First-principles data

titanium niobate (P1) was studied in DFT (r2SCAN), where its ΔEf equals -3.02 eV per atom. FrLaMnTe3 (Cmcm) was studied in r2SCAN+rVV10, where its ΔEf equals -1.36 eV per atom. Within r2SCAN+rVV10, Fr₄USe₅ (I4) is found to have a ΔEf of -1.29 eV per atom. CrRuRhGa (F4̄3m) was studied in DFT (r2SCAN), where its ΔEf equals -0.40 eV per atom. Within r2SCAN+U, Mn₃Nb(PO₄)₆ (R3) is found to have a ΔEf of -2.27 eV per atom. Within DFT (r2SCAN), MgNiSn (P4/nmm) is found to have a ΔEf of -0.23 eV per atom. LiPdCrO₄ (Imma) was studied in r2SCAN+U, where its ΔEf equals -1.68 eV per atom. Within r2SCAN+rVV10, Sr3GaBi (C2/m) is found to have a ΔEf of -0.68 eV per atom. Bi₂GeO₅ (Pnma) was studied in DFT (r2SCAN), where its ΔEf equals -1.49 eV per atom. MgZrMn₂Ge₂ (P4mm) was studied in DFT (r2SCAN), where its ΔEf equals -0.44 eV per atom. AcRh₂O₆ (P3̄1m) was studied in DFT (r2SCAN), where its ΔEf equals -1.66 eV per atom. KInMo₂O₈ (Pnma) was studied in DFT (r2SCAN), where its ΔEf equals -2.14 eV per atom.